{"formula": "bare TiN(100)", "case": "reaction Ru(chd)(CO)3 → C9H7O3Ru* + H* (by C-H scission, on the surface's metal atoms; Ru(chd)(CO)3 = tricarbonyl(1,3-cyclohexadiene)ruthenium) at a full inhibitor layer of acetylacetone (enol) (bound by Hacac → C5H7O2* + ½ H2; 3.4 per nm²), less one molecule per cell,, 1.78 nm² cell, gas at 10 Pa", "xc": "transition-state theory on rev-vdW-DF2//r2SCAN+rVV10", "remark": "not checked against measurements; from a constrained structure, not a true saddle; with estimated vibrations", "log10 of the reactive sticking probability at 250 °C": -23.7}
{"formula": "amorphous InGaZnO4 of low density (4.75 g/cm³)", "case": "O atom (bonded to 2 In and 2 Zn; 3.78 Å from the defect) at an O vacancy holding one H (charge +1; as H on metal; the missing O was bonded to 2 In and 1 Ga; nearest metals Ga at 1.8 Å, In at 2.3 Å, In at 2.4 Å, Ga at 3.3 Å and Zn at 3.4 Å)", "xc": "HSE06 on r2SCAN geometries", "remark": "such values missed their lab check; a learned potential made the glass", "NQCC C_Q for ¹⁷O [MHz]": 4.63}